First-principles data

Ti6Co7Al16 (Fm-3m, no. 225) | r2SCAN | net magnetization 0.13 Bohr magnetons per atom
Ga4VO8 (C2/m) | r²SCAN+U | cell volume per atom 11.0 A^3/atom
LiMn2N3 (Cmc2_1, no. 36) | r2SCAN | cell volume per atom 10.8 A^3/atom
Ti2CAs (P63/mmc) | r2SCAN | net magnetization 0.00 Bohr magnetons per atom
NaFe4B4 (P42/n) | r2SCAN | shear modulus μ 107 GPa | tensile modulus 256 GPa
chalcopyrite MgSnAs2 | AFQMC on cohesion (with the RPA's size correction) | AFQMC cohesive energy 3.128 eV/atom | ratio of the correlation contribution to the total cohesive energy 49 %
SrCaH4 (P2_1/m, no. 11) | r2SCAN | cell volume per atom 13.3 A^3/atom
(3-2-11) Y2Pd12Ge7 surface (P-3, no. 147) | r2SCAN | E_vac − E_F 4.47 eV
Cs2TaCl6 (Fm-3m, no. 225) | r2SCAN | calculated direct gap E_g^dir 0.25 eV
Ba5Y2Al2ZrO13 (P63/mmc) | HSE06 | calculated direct gap E_g^dir 3.94 eV
Ta6AlSb (Pm-3, no. 200) | PBEsol | net magnetization 0.00 Bohr magnetons per atom
Th4CS3 (Cmmm) | r2SCAN | cell volume per atom 22.6 A^3/atom